First-principles data

amorphous oxide with a metal composition of In:Ga:Zn = 4:1:1, O atom (neighbours Zn at 1.94 Å (which has 4 O), In at 2.09 Å (6 O), In at 2.11 Å (5 O); 2.63 Å from the defect) at interstitial H (charge -1; as H on metal; nearest metals In at 1.8 Å, In at 2.1 Å, Zn at 2.2 Å, Zn at 2.8 Å and Ga at 3.0 Å) by HSE06 ΔSCF on r2SCAN geometries (remark: not checked against measurements; a learned potential made the glass; the structure isn't a minimum in HSE06; usually not the lowest form at this charge; without the cell's charged background, about 0.2 eV higher per unit of positive charge) → oxygen 1s core-level binding energy minus its mean value in the film without defects -0.80 eV
amorphous Ta2O5 with 4.7 OH per nm², bis(cyclopentadienyl)dimethylhafnium adsorbed, 1.27 nm² cell by transition-state theory on rev-vdW-DF2//r2SCAN+rVV10 (remark: not checked against measurements; one patch of a glass that a learned potential made; the slab has a lower form) → Arrhenius activation energy for molecular desorption (250 °C) 1.02 eV, base-10 logarithm of the rate constant for desorption of the intact molecule in s⁻¹ at 150 °C 6.5, base-10 logarithm of the rate constant for desorption of the intact molecule in s⁻¹ at 250 °C 8.9, base-10 logarithm of the rate constant for desorption of the intact molecule in s⁻¹ at 350 °C 10.4, base-10 logarithm of the rate constant for desorption of the intact molecule in s⁻¹ at 450 °C 11.5
thermal ALD of Mo on Mo(110) from MoCl4, then CH3CH2I, then H2, doses: 10 Pa for 2 s then 100 Pa for 10 s then 100 Pa for 10 s, with 5 s purges by a mean-field microkinetic model on rev-vdW-DF2 (worse than guessing on published processes) (remark: this model missed its lab check; no growth of Mo; that may be false, as this functional puts deposition too far uphill; not yet steady) → net Mo atom uptake per ALD cycle at 300 °C 0.0079 atoms/nm²
gas-phase dissociative electron attachment e⁻ + Si(vinyl)Cl3 → Si(vinyl)Cl2⁻ + Cl by PBE0-D3(BJ)//ωB97X-D3(BJ) (remark: not checked against measurements) → thermochemical onset at 0 K 2.46 eV